Relaxed structures from a DFT study of an O vacancy near the interface of amorphous Al2O3 on amorphous SiO2

They can include metastable forms and reference structures, such as a clean host or a free molecule. Learned potentials proposed many of the starting structures, and made any amorphous part.

A periodic cell (Al52O147Si35), relaxed in r2SCAN:
234
Lattice="11 0 0 0 11 0 0 0 24.3453" pbc="T T T"
Al 2.292 8.66 0.057
Al 5.364 0.878 0.223
Al 2.555 2.819 0.193
O 3.02 6.039 0.328
Si 7.111 7.376 0.307
O 1.045 1.941 0.362
Si 8.925 5.141 0.449
O 4.079 8.694 0.418
O 4.138 2.099 0.57
Al 6.032 4.765 0.605
O 2.329 10.372 0.654
Al 0.78 0.239 0.801
Al 10.564 2.822 0.875
O 9.546 1.495 1.22
O 7.692 4.319 1.192
O 6.059 6.489 1.227
Al 9.873 7.746 1.236
O 8.093 8.247 1.308
O 1.688 7.89 1.562
O 9.621 6.011 1.674
O 5.111 0.1 1.837
O 2.647 3.548 1.862
Al 2.409 6.301 1.927
Al 3.711 9.943 1.942
O 5.469 4.062 2.106
Al 4.222 2.881 2.225
O 10.992 3.554 2.434
O 0.601 10.84 2.543
Al 8.537 1.222 2.568
O 10.466 8.548 2.625
Al 1.268 9.136 2.831
O 7.535 10.793 2.768
Al 5.428 6.733 2.94
Al 7.443 9.057 2.886
Al 7.153 4.06 3.022
Al 10.371 5.128 3.04
O 7.125 2.224 3.134
O 1.313 5.514 3.128
O 5.869 8.383 3.086
O 3.688 6.444 3.2
Al 5.942 0.793 3.307
Al 1.573 3.628 3.3
O 4.48 1.969 3.704
O 8.787 4.359 3.72
Al 0.343 0.823 3.955
O 9.635 1.351 3.979
O 1.679 1.944 4.049
O 6.344 5.558 3.978
O 8.389 8.443 4.219
O 10.177 6.281 4.338
Al 10.185 8.012 4.355
O 2.852 4.026 4.536
O 0.984 8.518 4.485
Al 2.915 5.768 4.726
O 5.743 10.87 4.796
Al 3.238 2.249 5.033
Al 9.426 2.421 5.371
O 10.871 3.418 5.375
Al 9.165 5.205 5.359
O 0.278 10.857 5.48
Al 4.342 10.185 5.645
O 3.105 0.459 5.755
Al 6.259 5.954 5.758
O 3.585 8.59 5.784
O 4.338 5.902 5.874
Al 7.869 8.219 5.934
O 8.012 6.399 5.989
Al 1.837 8.341 5.958
O 8.403 3.681 6.09
O 1.924 6.591 6.184
O 9.905 8.35 6.228
O 8.006 10.009 6.302
Al 6.64 0.104 6.369
O 6.085 7.643 6.52
Al 9.747 10.413 6.454
Al 1.61 0.145 6.608
O 9.528 1.255 6.695
O 3.574 2.909 6.744
O 6.597 1.72 6.791
O 10.312 5.514 6.768
O 6.043 4.592 6.947
Al 0.014 3.963 7.009
Al 4.361 7.53 7.08
O 5.367 10.174 7.11
Al 7.145 3.247 7.186
Al 4.301 4.527 7.225
O 1.647 9.512 7.364
Al 9.84 6.963 7.634
O 1.253 1.482 7.684
O 1.608 4.257 7.657
Al 1.8 5.972 7.924
Al 2.494 2.791 8.24
O 3.621 6.089 8.22
O 10.114 10.516 8.198
Al 10.491 1.341 8.31
O 10.151 3.15 8.36
O 0.443 7.014 8.518
O 8.708 8.153 8.462
O 3.934 8.681 8.507
O 8.725 5.754 8.762
Al 5.556 9.584 8.789
O 7.369 3.429 8.966
O 4.215 3.801 8.986
Al 2.387 9.368 9.014
Al 8.836 9.76 9.143
O 7.207 10.412 9.113
Al 9.013 4.108 9.334
Al 7.699 7.045 9.376
O 4.966 0.082 9.645
O 6.169 7.952 9.589
Al 5.84 3.732 9.83
O 1.925 2.719 9.927
O 1.819 5.483 10.033
O 2.372 10.847 9.96
Al 3.749 5.379 10.148
O 10.798 1.056 10.158
Al 0.677 6.892 10.289
Al 6.593 0.62 10.376
O 5.626 5.364 10.404
O 1.879 8.226 10.355
O 8.219 1.251 10.748
Al 1.543 1.233 10.81
O 9.373 9.902 10.779
O 9.835 4.192 10.874
O 5.854 2.433 11.037
Si 9.564 0.45 11.128
O 7.768 6.835 11.117
O 3.988 6.907 11.143
Al 3.996 10.831 11.082
Al 1.516 3.961 11.23
Al 5.854 7.055 11.218
O 10.322 7.303 11.217
O 3.312 4.18 11.651
Si 2.922 8.021 11.664
O 3.674 9.362 11.919
O 5.803 10.931 11.864
O 3.053 0.994 12.035
O 7.603 3.962 12.122
Si 9.033 7.121 12.147
O 0.91 2.381 12.182
Si 9.171 4.315 12.355
Si 6.426 2.969 12.521
O 0.913 5.063 12.471
O 10.059 0.677 12.65
O 2.003 7.43 12.832
O 6.004 7.803 12.798
O 9.208 5.772 13.021
Si 3.71 4.038 13.248
O 8.576 8.273 13.175
Si 10.733 2.012 13.287
O 5.319 3.886 13.274
Si 6.093 0.261 13.428
O 6.866 1.702 13.424
O 9.733 3.249 13.401
Si 1.633 6.002 13.55
Si 3.226 1.116 13.672
Si 7.073 8.441 13.816
O 3.111 2.705 13.967
O 3.055 5.308 14.011
O 4.656 0.525 14.117
O 6.89 10.053 14.089
O 2.131 0.224 14.436
O 0.103 1.683 14.814
O 0.648 6.336 14.758
O 7 7.758 15.276
Si 1.037 0.609 15.577
O 0.255 10.324 16.12
Si 10.989 6.476 16.215
O 10.356 7.952 16.434
O 9.814 5.384 16.462
O 1.775 1.302 16.806
Si 6.864 7.826 16.882
O 1.165 6.247 17.285
O 5.413 7.255 17.307
Si 10.706 9.303 17.255
O 7.096 9.396 17.345
O 7.818 6.699 17.541
O 8.168 1.162 17.633
O 1.751 3.715 17.677
Si 8.848 5.485 17.773
O 8.2 3.983 17.989
O 3.233 8.305 17.982
O 9.464 9.951 18.039
Si 1.874 2.185 18.136
Si 7.982 10.564 18.108
Si 1.873 5.206 18.279
O 3.426 5.664 18.325
Si 4.232 7.083 18.367
O 0.734 8.946 18.433
Si 8.015 2.488 18.629
O 3.314 1.917 18.825
O 9.75 6.04 19.005
Si 2.205 8.939 19.049
O 0.759 1.711 19.235
O 6.528 2.25 19.262
O 2.599 10.453 19.353
O 7.32 10.741 19.589
O 1.096 5.169 19.711
Si 3.342 0.743 19.946
O 9.053 2.383 19.894
O 4.722 7.217 19.921
O 4.848 0.352 20.233
Si 6.348 0.912 20.189
Si 10.661 5.681 20.298
O 2.323 8.019 20.38
Si 0.827 1.402 20.847
O 9.688 4.664 21.088
Si 3.652 7.45 21.137
O 2.417 1.244 21.204
O 0.019 0.103 21.341
Si 9.57 3.092 21.274
O 0 6.771 21.403
O 0.083 2.608 21.616
O 6.63 1.303 21.701
O 3.383 6.12 21.997
O 4.262 8.584 22.11
O 9.947 8.947 22.073
O 8.569 2.778 22.501
Si 10.123 10.469 22.55
Si -0.001 7.829 22.605
O 8.69 0.174 22.738
Si 7.715 1.447 22.873
O 1.507 8.313 22.937
O 2.608 3.904 23.236
Si 3.519 5.224 23.344
Si 4.985 9.101 23.436
O 5.117 10.669 23.395
O 5.084 4.804 23.554
O 6.409 8.323 23.599
O 7.989 6.194 23.933
O 10.411 7.336 24.024
O 10.821 10.424 23.998
O 10.028 4.162 24.24
O 6.911 1.604 24.263

A periodic cell (Al52O147Si35, charge +2), relaxed in HSE06:
234
Lattice="11 0 0 0 11 0 0 0 24.3453" pbc="T T T"
Al 2.386 7.726 0.052
Al 5.333 0.955 0.227
O 2.978 6.05 0.205
Si 7.025 7.322 0.217
O 3.972 8.607 0.245
Al 2.546 2.933 0.261
Si 8.882 5.043 0.429
Al 6 4.699 0.606
O 1.188 1.908 0.702
O 4.069 2.137 0.733
Al 10.584 2.748 1.026
Al 1.197 0.168 1.138
O 5.964 6.457 1.149
O 7.634 4.261 1.196
Al 9.726 7.627 1.187
O 9.44 1.562 1.343
O 7.963 8.197 1.264
O 9.502 5.927 1.686
O 1.691 7.535 1.671
O 5.161 0.074 1.812
O 2.666 3.965 1.774
Al 4.248 9.575 1.765
O 2.528 10.004 1.898
Al 2.354 5.812 2.017
O 5.427 4.114 2.167
Al 4.08 3.046 2.352
O 10.967 3.59 2.545
O 10.353 8.446 2.542
O 0.401 10.73 2.643
Al 8.477 1.222 2.668
O 5.506 8.514 2.688
Al 1.101 8.963 2.669
Al 5.319 6.678 2.843
Al 7.29 9.076 2.801
O 7.468 10.793 2.822
Al 7.107 4.058 3.031
Al 10.228 5.119 3.089
O 7.046 2.229 3.168
O 3.637 6.329 3.186
Al 5.858 0.835 3.331
O 1.257 5.451 3.467
O 4.387 1.961 3.697
O 8.701 4.314 3.814
Al 1.19 3.587 3.88
O 6.343 5.705 3.919
Al 0.261 0.712 4.043
O 9.589 1.345 4.065
O 1.602 1.846 4.117
O 8.163 8.395 4.139
O 10.002 6.328 4.304
Al 10.075 8.046 4.32
O 0.961 8.502 4.388
O 2.811 3.935 4.601
Al 2.792 5.729 4.756
O 5.61 10.812 4.762
Al 3.213 2.183 5.089
O 10.932 3.471 5.315
Al 9.402 2.459 5.407
Al 9.069 5.301 5.417
O 0.251 10.781 5.55
Al 6.171 6.019 5.716
O 3.514 8.64 5.735
O 3.044 0.428 5.796
O 4.277 5.894 5.824
Al 4.305 10.204 5.805
Al 7.818 8.254 5.921
Al 1.751 8.355 5.931
O 7.911 6.446 6.032
O 9.82 8.421 6.134
O 8.538 3.757 6.229
O 1.903 6.63 6.241
O 7.972 10.049 6.241
Al 6.628 0.14 6.276
O 6.731 1.798 6.44
O 5.979 7.721 6.414
Al 9.705 10.421 6.494
Al 1.563 0.102 6.689
O 9.58 1.299 6.713
O 10.308 5.592 6.726
O 3.602 2.861 6.765
O 6.023 4.586 6.826
Al 10.978 4.03 7.011
Al 7.137 3.275 7.13
Al 4.279 7.539 7.054
Al 4.296 4.526 7.206
O 5.401 10.286 7.161
O 1.597 9.46 7.401
O 1.618 4.259 7.563
O 1.238 1.49 7.685
Al 9.842 6.923 7.768
Al 1.818 5.958 8.015
Al 2.476 2.793 8.211
O 3.671 6.11 8.178
O 10.074 10.547 8.224
Al 10.493 1.374 8.335
O 10.175 3.2 8.373
O 8.713 8.171 8.47
O 3.914 8.732 8.457
O 0.414 6.914 8.64
O 8.674 5.755 8.739
Al 5.557 9.614 8.822
O 7.331 3.402 8.908
O 4.253 3.826 8.96
Al 2.353 9.315 9.074
Al 8.851 9.764 9.221
O 7.216 10.401 9.178
Al 8.969 4.109 9.322
Al 7.663 7.061 9.36
O 6.133 7.956 9.547
O 4.986 0.147 9.642
Al 5.845 3.731 9.841
O 1.963 2.715 9.896
O 1.932 5.416 9.876
O 2.352 10.841 9.947
Al 3.807 5.386 10.107
O 10.811 1.114 10.163
Al 6.61 0.638 10.415
O 5.663 5.381 10.366
O 1.885 8.138 10.413
Al 0.698 6.733 10.481
O 8.229 1.312 10.735
Al 1.548 1.255 10.806
O 9.398 9.983 10.835
O 9.743 4.245 10.868
Si 9.575 0.533 11.147
O 5.862 2.473 11.073
O 7.741 6.876 11.091
O 10.266 7.405 11.143
Al 3.996 10.88 11.055
Al 1.591 4.002 11.152
O 3.991 6.865 11.167
Al 5.848 7.07 11.207
O 3.329 4.176 11.639
Si 2.977 8.031 11.684
O 3.772 9.357 11.78
O 5.796 10.981 11.878
O 2.994 0.972 12.038
O 0.99 5.489 12.092
Si 9.014 7.2 12.104
O 0.933 2.547 12.155
O 7.569 3.997 12.216
Si 9.123 4.388 12.363
O 10.098 0.821 12.644
Si 6.392 2.996 12.578
O 5.979 7.84 12.76
O 9.207 5.857 12.978
O 2.151 7.597 12.989
O 8.545 8.348 13.12
Si 3.672 4.022 13.245
Si 10.776 2.146 13.287
O 5.277 3.917 13.311
O 9.806 3.4 13.412
Si 6.066 0.273 13.452
O 6.82 1.724 13.473
Si 1.619 6.139 13.479
Si 3.197 1.094 13.678
Si 7.051 8.46 13.779
O 3.1 2.682 13.955
O 2.902 5.251 13.956
O 4.617 0.498 14.117
O 6.852 10.057 14.103
O 2.094 0.215 14.432
O 0.538 6.305 14.633
O 0.168 1.795 14.8
O 7.003 7.682 15.184
Si 1.016 0.649 15.568
Si 10.951 6.448 16.136
O 0.168 10.393 16.067
O 9.75 5.392 16.399
O 10.434 7.954 16.418
O 1.781 1.282 16.816
Si 6.832 7.777 16.779
O 1.15 6.134 17.151
O 5.359 7.246 17.179
Si 10.713 9.336 17.209
O 7.089 9.351 17.179
O 7.744 6.647 17.488
O 8.12 1.123 17.623
Si 8.773 5.433 17.704
O 1.744 3.659 17.81
O 8.13 3.927 17.923
O 3.21 8.313 17.928
O 9.429 9.902 17.983
Si 7.939 10.495 17.994
Si 1.928 2.115 18.171
Si 1.844 5.199 18.249
O 3.392 5.667 18.258
Si 4.205 7.075 18.256
O 0.785 9.118 18.39
Si 8.056 2.447 18.624
O 3.393 1.841 18.812
O 9.652 5.953 18.964
Si 2.238 8.974 19.027
O 0.85 1.584 19.279
O 7.198 10.556 19.431
O 6.702 2.171 19.498
O 2.794 10.394 19.494
O 1.071 5.328 19.682
O 9.227 2.438 19.77
O 4.727 7.193 19.809
Si 3.449 0.76 20.019
Si 10.6 5.741 20.247
Si 6.496 0.747 20.267
O 2.302 7.969 20.316
O 4.934 0.494 20.496
Si 0.922 1.369 20.892
Si 3.664 7.43 21.005
O 9.804 4.663 21.14
O 2.515 1.319 21.245
Si 9.62 3.086 21.209
O 10.756 6.959 21.278
O 0.249 0.027 21.474
O 0.087 2.532 21.635
O 7.118 0.667 21.735
O 3.467 6.116 21.94
O 4.26 8.606 21.952
O 8.491 2.783 22.338
O 10.005 9.081 22.483
Si 10.933 7.768 22.646
Si 10.499 10.565 22.834
Si 7.92 1.377 22.924
O 1.491 8.033 22.998
O 9.209 0.448 23.228
O 2.572 3.879 23.197
Si 3.534 5.155 23.225
Si 4.914 9.113 23.289
O 6.326 8.319 23.548
O 4.943 10.673 23.496
O 5.048 4.7 23.561
O 7.918 6.109 23.921
O 10.348 7.13 24.026
O 0.499 10.452 24.112
O 6.875 1.611 24.152
O 10.014 4.045 24.321

A periodic cell (Al52O147Si35, charge +1, net moment 1 μB), relaxed in HSE06:
234
Lattice="11 0 0 0 11 0 0 0 24.3453" pbc="T T T"
O 2.967 6.178 0.223
Si 7.094 7.286 0.238
Al 2.332 8.033 0.23
Al 5.287 0.879 0.286
Al 2.557 2.907 0.273
Si 8.931 5.024 0.443
O 4.135 8.573 0.441
O 1.183 1.879 0.618
Al 6.035 4.666 0.599
O 4.065 2.099 0.766
Al 0.9 0.102 0.858
Al 10.628 2.732 0.991
O 1.999 9.698 1.052
O 7.688 4.239 1.21
O 6.052 6.409 1.176
Al 9.803 7.629 1.212
O 9.513 1.489 1.273
O 8.036 8.155 1.282
O 9.599 5.913 1.674
O 2.692 3.946 1.791
O 1.601 7.413 1.77
O 5.142 0 1.873
Al 2.401 5.815 1.986
Al 4.325 9.424 2.057
O 5.48 4.074 2.166
Al 4.114 3.029 2.361
O 0.025 3.552 2.526
O 10.348 8.546 2.543
Al 8.539 1.187 2.615
Al 1.135 8.986 2.585
O 0.589 10.792 2.607
O 5.715 8.404 2.81
Al 7.419 9.036 2.813
O 7.527 10.764 2.782
Al 5.406 6.61 2.864
Al 7.167 4.023 3.032
Al 10.336 5.108 3.084
O 7.123 2.194 3.168
O 3.707 6.285 3.178
Al 5.914 0.807 3.323
O 1.304 5.408 3.492
O 4.461 1.955 3.712
O 8.789 4.271 3.807
Al 1.277 3.575 3.851
Al 0.345 0.722 4.012
O 9.661 1.337 4.009
O 6.411 5.619 3.953
O 1.675 1.852 4.158
O 8.275 8.421 4.189
O 10.036 6.338 4.27
Al 10.144 8.061 4.318
O 0.981 8.529 4.364
O 2.896 3.925 4.599
Al 2.848 5.715 4.733
O 5.699 10.817 4.774
Al 3.282 2.177 5.094
Al 9.45 2.496 5.318
O 10.984 3.484 5.288
Al 9.113 5.305 5.386
O 0.294 10.792 5.529
Al 6.222 6.003 5.735
O 3.556 8.62 5.749
Al 4.354 10.181 5.743
O 3.11 0.423 5.802
O 4.322 5.89 5.834
Al 7.872 8.253 5.944
Al 1.791 8.354 5.892
O 7.962 6.444 6.029
O 8.564 3.754 6.199
O 1.937 6.629 6.224
O 9.887 8.385 6.179
Al 6.662 0.132 6.309
O 8.023 10.051 6.265
O 6.029 7.7 6.445
O 6.727 1.781 6.544
Al 9.748 10.465 6.464
Al 1.613 0.105 6.665
O 9.619 1.335 6.654
O 10.342 5.595 6.708
O 3.64 2.861 6.778
O 6.064 4.586 6.856
Al 0.011 4.034 6.979
Al 7.187 3.277 7.138
Al 4.314 7.537 7.054
O 5.42 10.244 7.14
Al 4.331 4.527 7.205
O 1.628 9.463 7.381
O 1.644 4.264 7.556
O 1.27 1.489 7.67
Al 9.881 6.978 7.696
Al 1.837 5.97 7.989
Al 2.497 2.795 8.197
O 3.689 6.114 8.182
O 10.088 10.587 8.199
Al 10.518 1.399 8.294
O 10.206 3.217 8.354
O 8.728 8.197 8.452
O 3.936 8.72 8.475
O 0.437 6.935 8.622
O 8.718 5.789 8.726
Al 5.566 9.614 8.809
O 7.381 3.431 8.917
O 4.284 3.843 8.968
Al 2.368 9.314 9.051
O 7.222 10.429 9.15
Al 8.856 9.795 9.175
Al 9.013 4.147 9.299
Al 7.704 7.084 9.358
O 4.988 0.146 9.63
O 6.168 7.977 9.563
Al 5.882 3.757 9.829
O 1.984 2.72 9.885
O 1.943 5.427 9.872
O 2.359 10.836 9.941
O 10.819 1.13 10.137
Al 3.829 5.401 10.09
Al 6.612 0.652 10.394
O 5.688 5.399 10.372
O 1.901 8.148 10.408
Al 0.71 6.747 10.456
O 8.232 1.314 10.732
Al 1.555 1.259 10.785
O 9.408 9.987 10.794
O 9.765 4.26 10.857
Al 3.998 10.877 11.041
Si 9.585 0.537 11.114
O 5.875 2.488 11.056
Al 1.607 4.01 11.139
O 7.772 6.893 11.094
O 4.013 6.877 11.164
Al 5.876 7.083 11.209
O 10.298 7.416 11.167
O 3.34 4.184 11.634
Si 2.99 8.036 11.678
O 3.783 9.364 11.794
O 5.802 10.995 11.861
O 3.001 0.974 12.027
O 0.942 2.546 12.139
O 1 5.479 12.095
Si 9.038 7.207 12.116
O 7.579 4.011 12.202
Si 9.136 4.393 12.347
O 10.114 0.808 12.613
Si 6.401 3.01 12.56
O 6.008 7.83 12.782
O 9.223 5.854 12.98
O 2.164 7.594 12.982
Si 3.68 4.027 13.237
O 8.565 8.339 13.153
Si 10.78 2.136 13.26
O 5.287 3.925 13.302
Si 6.074 0.288 13.432
O 9.805 3.386 13.389
O 6.824 1.739 13.459
Si 1.627 6.138 13.474
Si 3.202 1.095 13.665
Si 7.067 8.475 13.802
O 3.11 2.683 13.944
O 2.91 5.252 13.957
O 4.625 0.501 14.103
O 6.876 10.082 14.08
O 2.1 0.217 14.424
O 0.547 6.316 14.63
O 0.15 1.772 14.773
O 6.991 7.774 15.247
Si 1.016 0.652 15.556
Si 10.941 6.497 16.123
O 0.196 10.397 16.1
O 10.361 7.993 16.346
O 9.759 5.428 16.417
O 1.773 1.336 16.776
Si 6.827 7.849 16.848
O 1.142 6.255 17.157
Si 10.673 9.33 17.206
O 5.368 7.289 17.254
O 7.052 9.417 17.302
O 7.768 6.718 17.517
O 8.128 1.178 17.617
O 1.726 3.757 17.632
Si 8.793 5.499 17.731
O 8.143 3.995 17.931
O 3.195 8.337 17.956
O 9.417 9.948 17.99
Si 1.85 2.234 18.095
Si 7.941 10.575 18.069
Si 1.831 5.254 18.206
O 3.381 5.708 18.27
Si 4.196 7.116 18.317
O 0.7 8.96 18.383
Si 7.967 2.51 18.6
O 3.275 1.963 18.809
O 9.679 6.027 18.982
Si 2.165 8.974 19.015
O 0.712 1.789 19.175
O 6.492 2.258 19.258
O 2.55 10.494 19.291
O 7.258 10.737 19.54
O 1.055 5.261 19.637
Si 3.285 0.774 19.91
O 9.004 2.445 19.864
O 4.689 7.242 19.871
O 4.788 0.387 20.22
Si 6.303 0.906 20.157
Si 10.62 5.724 20.263
O 2.305 8.079 20.37
Si 0.749 1.415 20.766
O 10.897 0.106 21.144
O 9.712 4.686 21.104
Si 3.63 7.461 21.087
O 2.331 1.246 21.156
Si 9.516 3.118 21.257
O 10.932 6.846 21.348
O 0.005 2.571 21.611
O 6.609 1.222 21.683
O 3.405 6.097 21.926
O 4.249 8.552 22.106
O 9.99 9.005 22.189
O 8.47 2.824 22.462
Si 10.157 10.566 22.494
Si 10.999 7.817 22.627
O 8.709 0.23 22.786
Si 7.67 1.458 22.856
O 1.517 8.143 23.056
O 2.564 3.931 23.268
Si 3.494 5.24 23.291
Si 4.963 9.061 23.422
O 5.014 10.633 23.493
O 5.022 4.761 23.599
O 6.4 8.278 23.565
O 0.025 10.727 23.815
O 7.978 6.074 23.923
O 10.341 7.267 24.005
O 6.805 1.626 24.222
O 10.064 4.042 24.311

A periodic cell (Al52O147Si35), relaxed in HSE06:
234
Lattice="11 0 0 0 11 0 0 0 24.3453" pbc="T T T"
Al 5.354 1.013 0.121
Al 2.416 8.495 0.108
Al 2.498 2.933 0.151
O 2.886 6.37 0.24
Si 7.072 7.392 0.253
O 1.053 1.97 0.399
Si 8.853 5.12 0.41
O 4.2 8.767 0.43
O 4.069 2.177 0.497
Al 5.962 4.796 0.596
O 2.405 10.322 0.746
Al 0.901 0.244 0.807
Al 10.508 2.8 0.862
O 7.612 4.326 1.142
O 9.473 1.502 1.215
O 6.029 6.52 1.19
Al 9.758 7.715 1.2
O 8.032 8.287 1.251
O 9.506 6.005 1.638
O 5.176 0.236 1.727
O 2.64 3.711 1.779
O 1.883 8.031 1.758
Al 3.859 10.019 1.835
Al 2.38 6.322 1.953
O 5.42 4.095 2.095
Al 4.162 2.93 2.179
O 10.902 3.542 2.409
Al 8.51 1.251 2.586
O 10.397 8.48 2.584
O 0.609 10.833 2.554
Al 1.029 9.123 2.827
Al 7.381 9.087 2.844
O 7.505 10.822 2.79
O 1.161 5.541 2.929
Al 5.418 6.758 2.931
Al 7.111 4.097 3.006
Al 10.293 5.134 2.988
O 5.779 8.447 2.958
O 7.093 2.264 3.104
Al 1.506 3.691 3.19
O 3.674 6.425 3.203
Al 5.932 0.869 3.265
O 4.414 2.002 3.64
O 8.737 4.377 3.692
O 1.65 1.995 3.858
O 6.353 5.6 3.938
Al 0.316 0.883 3.957
O 9.592 1.341 3.989
O 8.341 8.37 4.106
O 10.141 6.247 4.324
O 2.724 4.067 4.45
Al 10.124 7.965 4.36
O 0.924 8.546 4.481
Al 3.847 10.294 4.488
O 5.559 10.846 4.681
Al 3.024 5.743 4.791
Al 3.143 2.326 4.979
Al 9.098 5.181 5.348
Al 9.397 2.355 5.43
O 10.874 3.271 5.419
O 2.975 0.511 5.526
O 3.536 8.831 5.513
O 0.239 10.884 5.466
O 4.395 5.684 5.827
Al 6.199 5.936 5.768
Al 7.854 8.214 5.823
Al 1.868 8.344 5.92
O 7.979 6.386 6.026
O 8.373 3.639 6.067
O 1.992 6.606 6.107
O 6.072 7.731 6.137
O 7.967 10.033 6.118
Al 6.496 0.037 6.217
O 9.817 8.328 6.181
Al 9.685 10.417 6.447
Al 1.613 0.14 6.565
O 6.569 1.669 6.611
O 3.518 2.938 6.679
O 10.286 5.461 6.712
O 9.486 1.216 6.752
Al 4.697 8.577 6.815
Al 10.973 3.91 7.019
O 6.091 4.587 7.022
Al 7.107 3.167 7.161
O 5.596 10.001 7.249
Al 4.33 4.525 7.27
O 1.694 9.501 7.32
Al 9.8 6.883 7.615
O 1.274 1.433 7.691
O 1.543 4.226 7.665
Al 1.834 5.94 7.823
Al 2.508 2.795 8.238
O 10.117 10.457 8.183
Al 10.513 1.291 8.327
O 3.527 5.845 8.33
O 10.13 3.092 8.37
O 0.45 6.941 8.448
O 8.741 8.099 8.502
O 3.981 8.731 8.463
O 8.716 5.682 8.749
O 7.359 3.295 8.957
O 4.251 3.593 8.965
Al 2.426 9.367 8.99
Al 5.694 9.571 8.979
Al 8.921 9.689 9.216
Al 8.983 4.032 9.337
O 7.305 10.354 9.317
Al 7.731 6.979 9.403
O 6.204 7.89 9.613
O 5.041 0.072 9.711
Al 5.825 3.633 9.83
O 1.923 2.706 9.928
O 2.417 10.835 9.956
Al 3.704 5.313 10.117
O 10.826 1.011 10.164
O 1.743 5.432 10.17
Al 0.672 6.857 10.228
O 1.892 8.188 10.279
O 5.605 5.271 10.386
Al 6.653 0.607 10.503
Al 1.573 1.217 10.802
O 9.515 9.846 10.822
O 8.28 1.191 10.898
O 9.779 4.138 10.881
O 5.909 2.382 11.093
O 7.771 6.726 11.132
O 3.994 6.846 11.105
Al 4.011 10.8 11.103
Si 9.641 0.391 11.186
Al 5.847 6.948 11.21
O 10.31 7.231 11.171
Al 1.512 3.936 11.268
Si 2.92 7.956 11.598
O 3.319 4.133 11.667
O 3.674 9.294 11.863
O 5.792 10.9 11.935
O 3.069 0.948 12.064
Si 9.047 7.052 12.137
O 0.932 2.341 12.177
O 7.588 3.956 12.212
Si 9.167 4.267 12.373
Si 6.432 2.939 12.583
O 0.907 4.92 12.608
O 10.173 0.601 12.696
O 1.979 7.348 12.74
O 6.006 7.745 12.771
O 9.253 5.727 13.033
O 8.571 8.218 13.143
Si 10.774 1.986 13.293
O 5.311 3.851 13.312
Si 3.708 4.015 13.26
O 9.719 3.171 13.389
Si 6.088 0.228 13.49
O 6.853 1.671 13.496
Si 1.645 5.963 13.554
Si 3.241 1.094 13.694
Si 7.07 8.391 13.783
O 3.118 2.68 13.983
O 3.083 5.302 14.022
O 6.892 9.997 14.099
O 4.653 0.49 14.18
O 2.142 0.213 14.464
O 0.147 1.73 14.832
O 0.702 6.402 14.766
O 6.997 7.712 15.247
Si 1.067 0.653 15.591
O 0.269 10.392 16.15
Si 0.016 6.539 16.201
O 10.378 8.012 16.422
O 9.839 5.453 16.455
O 1.818 1.369 16.802
Si 6.873 7.856 16.843
Si 10.709 9.356 17.25
O 1.177 6.321 17.288
O 5.421 7.32 17.306
O 7.116 9.438 17.254
O 7.824 6.751 17.539
O 8.176 1.21 17.58
O 1.736 3.791 17.692
Si 8.862 5.544 17.752
O 8.207 4.041 17.937
O 3.23 8.366 17.968
O 9.458 9.994 18.023
Si 7.98 10.606 18.033
Si 1.883 2.259 18.122
Si 1.883 5.283 18.277
O 3.438 5.732 18.324
Si 4.236 7.152 18.351
O 0.729 9.01 18.437
Si 8.031 2.544 18.565
O 3.32 2.024 18.828
O 9.753 6.092 18.999
Si 2.208 9.028 19.019
O 0.772 1.754 19.21
O 6.551 2.3 19.213
O 2.612 10.546 19.283
O 7.285 10.768 19.497
O 1.121 5.282 19.715
O 9.083 2.466 19.819
Si 3.344 0.822 19.912
O 4.714 7.308 19.909
Si 6.355 0.952 20.113
O 4.846 0.428 20.197
Si 10.679 5.777 20.29
O 2.325 8.154 20.378
Si 0.827 1.435 20.814
O 9.743 4.731 21.08
Si 3.642 7.552 21.108
O 2.417 1.29 21.183
Si 9.586 3.161 21.206
O 0.03 0.134 21.315
O 10.999 6.872 21.403
O 6.679 1.288 21.624
O 0.075 2.633 21.582
O 3.344 6.217 21.949
O 4.242 8.648 22.126
O 9.951 9.016 22.157
O 8.543 2.867 22.396
Si 0.022 7.894 22.64
Si 10.162 10.551 22.567
O 8.745 0.285 22.77
Si 7.729 1.53 22.802
O 1.52 8.377 23.005
O 2.45 4.109 23.28
Si 3.403 5.394 23.332
Si 5.034 9.177 23.398
O 5.148 10.74 23.353
O 6.427 8.347 23.515
O 4.928 4.91 23.614
O 7.964 6.214 23.892
O 10.903 10.536 23.986
O 6.872 1.762 24.145
O 10.459 7.354 24.054
O 9.964 4.141 24.23
